DFT results

crystal  case  theory  remark  gain of s electrons in the atom's sphere (relative to the same atom without the defect)
amorphous InGaZnO4  In atom (with a share of the trapped electrons; neighbours O at 2.14, 2.20, 2.30 and 2.36 Å; nearest metal In at 2.93 Å; 2.85 Å from the defect) at interstitial H (charge -1; as a hydroxyl; nearest metals Ga at 2.5 Å, In at 2.7 Å, In at 2.9 Å, In at 2.9 Å and Zn at 3.0 Å)  r2SCAN  a learned potential made the glass; it may ionize in a larger cell; metals trap two of the electrons, and in HSE06 such forms are almost never as stable as charge +1; includes a lasting rearrangement of the glass  0.22